DFT results

formula; symmetry; case; method; remark; result; experimental value
monoclinic Zr2Sc2O7(010) slab; C2/m, no. 12; 13.3 Å film; HSE; -; conduction band minimum below the vacuum level 2.33 eV; -
tetragonal SnRh2Cr; P4/mmm, no. 123; Pt_Rh, 1 in 16; r²SCAN; -; "electronic density of states near the Fermi level (within about 0.4 eV) 0.571 states/eV per atom; spin polarization around the Fermi energy 53.51 %; total magnetization of the cell 30.15 μ_B; largest local magnetic moment (spin contribution) 3.531 μ_B"; -
rhombohedral ZnPS3; R-3, no. 148; free-standing 2D crystal, 4 layers; HSE06+D3; -; conduction band minimum below the vacuum level 3.43 eV; -
rhombohedral InSe; -; Fe_Se (site 1 of 2), 1 in 14; rVV10; doubtful: the moment doesn't fit the electron count, so bands are partly filled on this k-mesh; "total magnetization of the cell 2.1 μ_B; largest local magnetic moment (spin contribution) 2.605 μ_B"; -
cubic Al3IrTi; Pm-3m, no. 221; v_Ir^0, 30-atom cell; r²SCAN; -; "electronic density of states near the Fermi level (within about 0.4 eV) 0.618 states/eV per atom; spin polarization around the Fermi energy 30.73 %; total magnetization of the cell 5.514 μ_B; largest local magnetic moment (spin contribution) 1.004 μ_B"; -
stannite Cu2CdGeSe4; I-42m; Au substituting for Cd, 1 in 5; HSE; -; "computed largest spacing between adjacent energy levels near the Fermi level 0.673 eV; computed energy of the lowest unoccupied state relative to the highest occupied state 0.000 eV"; undoped Cu2CdGeSe4 (α, stannite type, I-42m): band gap = 1.29 eV
monoclinic AlGa4P3Sb2(010) slab; Cm, no. 8; 4.0 Å film; HSE; -; computed Eg^dir 2.339 eV; -
hexagonal Ag7Pd2; P-62m, no. 189; v_Pd^0, 27-atom cell, Ag-rich; PET-OMat-S (machine-learned potential); doubtful: the cells may differ in a second way, such as a distortion that only some of them made, so their differences needn't come from the stated change; E_f 0.64 eV; -
MgRuO4; P2/c; (001) surface, 12.6 Å film; HSE03; doubtful: it includes the strain energy of another functional's geometry; surface formation energy 0.67 J/m²; -
hexagonal In; P63/m, no. 176; -; HSE; -; electronic density of states near the Fermi level (within about 0.4 eV) 0.419 states/eV per atom; -
orthorhombic Ga3Al5Cd6Pt2Sr4; Fmm2, no. 42; -; r²SCAN; -; electronic density of states near the Fermi level (within about 0.4 eV) 0.404 states/eV per atom; -
CaAuGa; C2/m; (001) surface, 10.7 Å film; HSE; -; computed band gap Eg 0.00 eV; -